Simulation summary

- monoclinic Sr2CdTeO6 in C2/m: r²SCAN+D4 electron effective mass m* 0.38 m0
- monoclinic Pb4SnGeBr12 in C2/m: DFT (LDA) electron effective mass m* 0.47 m0
- cubic Cd4TeSe3 in P-43m: DFT (r2SCAN) electron effective mass m* 0.09 m0
- monoclinic InAl3Ga2Se5S in Cm: rev-vdW-DF2 (remark: doubtful) electron effective mass m* 0.38 m0
- cubic LiTaCoAl in F-43m: DFT (LDA) electron effective mass m* 0.63 m0
- monoclinic Ag2PdF4 in P21/c: DFT (r2SCAN) electron effective mass m* 1.64 m0
- B4PAs2Sb in Cm: TPSS (remark: doubtful) electron effective mass m* 0.29 m0
- trigonal Li2BaSrSb2 in P-3m1: TASK electron effective mass m* 0.43 m0
- rhombohedral KNbO3 in R3m: hybrid DFT (HSE06) electron effective mass m* 0.82 m0
- monoclinic AlInO3 in C2/m: mBJ electron effective mass m* 0.39 m0
- TlO3Br in R3m: rVV10 electron effective mass m* 0.67 m0
- orthorhombic La2LuNbO7 in Ama2: DFT (PBEsol) (remark: doubtful) electron effective mass m* 1.95 m0
- monoclinic KMgSbBr4Cl2 in C2: DFT (r2SCAN) (remark: doubtful) electron effective mass m* 1.21 m0
- hexagonal SnZnTe2 in P63mc, 2D form, 1L nanosheet: rVV10 (remark: doubtful) electron effective mass m* 0.34 m0
- trigonal KRhSe2 in P-3m1: DFT (PBEsol) electron effective mass m* 0.33 m0
- orthorhombic digallium pentatelluride in Cmc21, 2D form, 1L nanosheet: rVV10 electron effective mass m* 0.23 m0
- rhombohedral NaAgF2 in R-3m: DFT (LDA) electron effective mass m* 0.90 m0
- monoclinic ScWN3 in P21/m: DFT (PBEsol) electron effective mass m* 0.68 m0
- rhombohedral MgCd2Zn2Se5 in R3m: optPBE-vdW electron effective mass m* 0.09 m0
- Mg6SSe5 in C2/m: AM05 (remark: doubtful) electron effective mass m* 0.29 m0
- Au2BrI in P42cm, sheet, 4 layers: r²SCAN+D3(BJ) electron effective mass m* 1.07 m0
- cubic Fr2KYBr6 in Fm-3m: DFT (r2SCAN) electron effective mass m* 0.78 m0
- monoclinic In4TaNb3O16 in C2: DFT (r2SCAN) electron effective mass m* 3.56 m0
- monoclinic Pd2GeO6 in C2/m: HSE06+D3(BJ) electron effective mass m* 0.98 m0